Simulation summary

Crystal, Space group, System, Method, Remark, Result
bixbyite In2O3, Ia-3, "As on O's site, charge +1, As relaxed off the site, no free-carrier scattering", HSE06 (partly with r²SCAN force constants) + T-matrix and Boltzmann transport, the same calculation in r2SCAN missed its lab check on dopants that give free carriers; the defect's scattering is probably a little low, critical defect density nc for a 10% loss of lattice thermal conductivity (LTC) at room temperature 2.5e+19 per cm³; critical defect density nc for a 50% loss of lattice thermal conductivity (LTC) at room temperature 5.1e+20 per cm³
wurtzite zinc oxide, P6_3mc, "La substituting for Zn, q = +1, w/o free-carrier scattering, directional avg.", HSE06 (partly with r²SCAN force constants) + T-matrix and Boltzmann transport, the same calculation in r2SCAN missed its lab check on dopants that give free carriers; the defect's scattering is probably a little low, critical defect density nc for a 10% loss of lattice thermal conductivity (LTC) at room temperature 4.7e+18 per cm³; critical defect density nc for a 50% loss of lattice thermal conductivity (LTC) at room temperature 1.2e+20 per cm³
ZB indium arsenide, -, "Se substituting for As, +1 charge state, excluding phonon scattering by free carriers", r²SCAN + T-matrix and Boltzmann transport, this method missed its lab check on dopants that give free carriers; the defect's scattering is probably a little low; the host's gap nearly or wholly closes in this functional, critical defect density nc for a 10% loss of lattice thermal conductivity (LTC) at room temperature 6.6e+19 per cm³
4H-SiC, P63mc, "Sn on C's site, 4H polytype, hexagonal (h) C site, neutral, averaged over directions", r²SCAN + T-matrix and Boltzmann transport, this method missed its lab check, critical defect density nc for a 10% loss of lattice thermal conductivity (LTC) at room temperature 1.1e+18 per cm³; critical defect density nc for a 50% loss of lattice thermal conductivity (LTC) at room temperature 3.6e+19 per cm³
ZB gallium arsenide, -, "vanadium substituting for Ga, charge q = 0, 2S = 2", r²SCAN + T-matrix and Boltzmann transport, this method missed its lab check; leaves out scattering by the defect's spin or reorientation, critical defect density nc for a 10% loss of lattice thermal conductivity (LTC) at room temperature 3.9e+19 per cm³; critical defect density nc for a 50% loss of lattice thermal conductivity (LTC) at room temperature 5.7e+20 per cm³
wurtzite BeO, P63mc, "S on O's site, neutral, averaged over directions", PBEsol (partly with r²SCAN force constants) + T-matrix and Boltzmann transport, the same calculation in r2SCAN missed its lab check, critical defect density nc for a 10% loss of lattice thermal conductivity (LTC) at room temperature 1.2e+19 per cm³; critical defect density nc for a 50% loss of lattice thermal conductivity (LTC) at room temperature 1.7e+20 per cm³
α-alumina, R-3c, "Gd substituting for Al, neutral defect, directionally averaged", HSE06 (partly with r²SCAN force constants) + T-matrix and Boltzmann transport, the same calculation in r2SCAN missed its lab check; may not be converged in the phonon mesh, critical defect density nc for a 10% loss of lattice thermal conductivity (LTC) at room temperature 1.3e+19 per cm³; critical defect density nc for a 50% loss of lattice thermal conductivity (LTC) at room temperature 2.3e+20 per cm³
zinc-blende GaSb, F-43m, "Al on Ga's site, neutral", PBEsol (partly with r²SCAN force constants) + T-matrix and Boltzmann transport, the same calculation in r2SCAN missed its lab check; the host's gap nearly or wholly closes in this functional, critical defect density nc for a 10% loss of lattice thermal conductivity (LTC) at room temperature 9.5e+19 per cm³
diamond-cubic Ge, Fd-3m, "Te on Ge's site, charge +2, no free-carrier scattering", HSE06 (partly with r²SCAN force constants) + T-matrix and Boltzmann transport, "the same calculation in r2SCAN missed its lab check on dopants that give free carriers; from a small supercell, whose images affect the defect strongly", critical defect density nc for a 10% loss of lattice thermal conductivity (LTC) at room temperature 2.2e+19 per cm³; critical defect density nc for a 50% loss of lattice thermal conductivity (LTC) at room temperature 3.9e+20 per cm³
w-aluminum nitride, -, "interstitial Fe atom, zero charge, 2 unpaired e⁻, directional avg.", PBEsol (partly with r²SCAN force constants) + T-matrix and Boltzmann transport, the same calculation in r2SCAN missed its lab check; leaves out scattering by the defect's spin or reorientation, critical defect density nc for a 10% loss of lattice thermal conductivity (LTC) at room temperature 3.7e+18 per cm³; critical defect density nc for a 50% loss of lattice thermal conductivity (LTC) at room temperature 5.4e+19 per cm³
zinc-blende aluminum antimonide, -, "Cu substituting for Al, -2 charge state, excluding phonon scattering by free carriers", r²SCAN + T-matrix and Boltzmann transport, this method missed its lab check on dopants that give free carriers; the defect's scattering is probably a little low, critical defect density nc for a 10% loss of lattice thermal conductivity (LTC) at room temperature 9.6e+18 per cm³; critical defect density nc for a 50% loss of lattice thermal conductivity (LTC) at room temperature 1.5e+20 per cm³
C, Fd-3m, "Si on C's site, neutral", PBEsol (partly with r²SCAN force constants) + T-matrix and Boltzmann transport, the same calculation in r2SCAN missed its lab check, critical defect density nc for a 10% loss of lattice thermal conductivity (LTC) at room temperature 2.7e+18 per cm³; critical defect density nc for a 50% loss of lattice thermal conductivity (LTC) at room temperature 5e+19 per cm³
zinc-blende gallium phosphide, F-43m, "H substituting for P, neutral, H relaxed off-center, resembling a vacancy-interstitial pair", HSE06 (partly with r²SCAN force constants) + T-matrix and Boltzmann transport, the same calculation in r2SCAN missed its lab check, critical defect density nc for a 10% loss of lattice thermal conductivity (LTC) at room temperature 1.2e+18 per cm³; critical defect density nc for a 50% loss of lattice thermal conductivity (LTC) at room temperature 2.2e+19 per cm³
zinc-blende boron phosphide, -, "C substituting for P, -1 charge state, excluding phonon scattering by free carriers", HSE06 (partly with r²SCAN force constants) + T-matrix and Boltzmann transport, "the same calculation in r2SCAN missed its lab check on dopants that give free carriers; from a small supercell, whose images affect the defect strongly", critical defect density nc for a 10% loss of lattice thermal conductivity (LTC) at room temperature 2.7e+19 per cm³; critical defect density nc for a 50% loss of lattice thermal conductivity (LTC) at room temperature 4.3e+20 per cm³
ZB indium phosphide, -, "Pb substituting for In, +1 charge state, excluding phonon scattering by free carriers", r²SCAN + T-matrix and Boltzmann transport, this method missed its lab check on dopants that give free carriers; the defect's scattering is probably a little low, critical defect density nc for a 10% loss of lattice thermal conductivity (LTC) at room temperature 3.2e+18 per cm³; critical defect density nc for a 50% loss of lattice thermal conductivity (LTC) at room temperature 6.7e+19 per cm³
wurtzite indium nitride, -, "H substituting for N, q = +2, w/o free-carrier scattering, directional avg.", PBEsol (partly with r²SCAN force constants) + T-matrix and Boltzmann transport, "the same calculation in r2SCAN missed its lab check on dopants that give free carriers; the defect's scattering is probably a little low; the host's gap nearly or wholly closes in this functional; rough, as an atom is too loosely held to be harmonic", critical defect density nc for a 10% loss of lattice thermal conductivity (LTC) at room temperature 2.3e+18 per cm³; critical defect density nc for a 50% loss of lattice thermal conductivity (LTC) at room temperature 3.9e+19 per cm³
cubic boron arsenide, F-43m, "S substituting for As, +1 charge state, excluding phonon scattering by free carriers", r²SCAN + T-matrix and Boltzmann transport, this method missed its lab check on dopants that give free carriers, critical defect density nc for a 10% loss of lattice thermal conductivity (LTC) at room temperature 1e+18 per cm³; critical defect density nc for a 50% loss of lattice thermal conductivity (LTC) at room temperature 1.2e+19 per cm³
rock-salt magnesium oxide, -, "Ce substituting for Mg, +2 charge state, excluding phonon scattering by free carriers", r²SCAN + T-matrix and Boltzmann transport, this method missed its lab check on dopants that give free carriers; the defect's scattering is probably a little low, critical defect density nc for a 10% loss of lattice thermal conductivity (LTC) at room temperature 1.4e+19 per cm³; critical defect density nc for a 50% loss of lattice thermal conductivity (LTC) at room temperature 2.1e+20 per cm³
diamond cubic Si, Fd-3m, "Ta on Si's site, charge +1, Ta relaxed off the site, no free-carrier scattering", HSE06 (partly with r²SCAN force constants) + T-matrix and Boltzmann transport, "the same calculation in r2SCAN missed its lab check on dopants that give free carriers; from a small supercell, whose images affect the defect strongly", critical defect density nc for a 10% loss of lattice thermal conductivity (LTC) at room temperature 1.1e+18 per cm³; critical defect density nc for a 50% loss of lattice thermal conductivity (LTC) at room temperature 2.5e+19 per cm³
β-Si3N4, P63/m, "Ge on Si's site, neutral, averaged over directions", r²SCAN + T-matrix and Boltzmann transport, this method missed its lab check; this method makes the pure crystal's conductivity far too high; a defect's relative effect may be much too large, critical defect density nc for a 10% loss of lattice thermal conductivity (LTC) at room temperature 7.4e+18 per cm³; critical defect density nc for a 50% loss of lattice thermal conductivity (LTC) at room temperature 1.2e+20 per cm³
zinc-blende Ge0.5Si0.5, -, "Nb substituting for Ge, ordered configuration, -1 charge state, 2 unpaired spins, carrier scattering excluded", HSE06 (partly with r²SCAN force constants) + T-matrix and Boltzmann transport, "the same calculation in r2SCAN missed its lab check on dopants that give free carriers; leaves out scattering by the defect's spin or reorientation; from a small supercell, whose images affect the defect strongly; the real, disordered material conducts heat much less well", critical defect density nc for a 10% loss of lattice thermal conductivity (LTC) at room temperature 2.7e+18 per cm³; critical defect density nc for a 50% loss of lattice thermal conductivity (LTC) at room temperature 4.7e+19 per cm³
zinc-blende aluminum arsenide, -, "C substituting for Al, -1 charge state, excluding phonon scattering by free carriers", PBEsol (partly with r²SCAN force constants) + T-matrix and Boltzmann transport, "the same calculation in r2SCAN missed its lab check on dopants that give free carriers; the defect's scattering is probably a little low; from a small supercell, whose images affect the defect strongly", critical defect density nc for a 10% loss of lattice thermal conductivity (LTC) at room temperature 1e+19 per cm³; critical defect density nc for a 50% loss of lattice thermal conductivity (LTC) at room temperature 1.2e+20 per cm³
wurtzite GaN, P63mc, "interstitial Ni, charge +2, 2 unpaired electrons, no free-carrier scattering, averaged over directions", r²SCAN + T-matrix and Boltzmann transport, this method missed its lab check on dopants that give free carriers; the defect's scattering is probably a little low; leaves out scattering by the defect's spin or reorientation, critical defect density nc for a 10% loss of lattice thermal conductivity (LTC) at room temperature 6.1e+18 per cm³; critical defect density nc for a 50% loss of lattice thermal conductivity (LTC) at room temperature 9.6e+19 per cm³
cubic boron nitride, -, "Ti substituting for B, +1 charge state, excluding phonon scattering by free carriers", r²SCAN + T-matrix and Boltzmann transport, this method missed its lab check on dopants that give free carriers; the defect's scattering is probably a little low, critical defect density nc for a 10% loss of lattice thermal conductivity (LTC) at room temperature 3e+18 per cm³; critical defect density nc for a 50% loss of lattice thermal conductivity (LTC) at room temperature 5.6e+19 per cm³